{"formula": "HfPdS2", "sg": "P3m1, trigonal", "xc": "G0W0 with spin-orbit coupling", "calculated band gap [eV]": 1.11}
{"formula": "Ni9CdInSnN3", "sg": "R3m", "xc": "r²SCAN", "bulk modulus [GPa]": 156}
{"formula": "Lu2Si2O7", "sg": "C2/m, monoclinic", "xc": "r²SCAN", "electronic permittivity by r2SCAN": 3.10}
{"formula": "V2CuGa4", "sg": "P4/mbm", "xc": "r²SCAN", "net moment [μB/atom]": 0.00}